* Au4S (P-43m, cubic), non-spin-polarized: r²SCAN+rVV10 formation energy 0.04 eV per atom